Calculated properties

Compound; Symmetry; System; Functional; Remark; Result
Ba2CN2O; R-3m; -; MS1; -; E_f -1.43 eV/atom
InTeS; Cmcm, #63; at p = 3 GPa; PBEsol+D3(BJ); doubtful: the result may owe much to the strain of another method's geometry; N(E) within ~0.2 eV of EF 0.192 states/eV per atom
MgPtO3; R3c, #161; -; r²SCAN+D3(BJ); -; mh* (harmonic average over directions) 1.692 m_0
HfBe2; P6/mmm, #191; -; PET-OMat-S (machine-learned potential); -; volume per atom 13.1 Å3/atom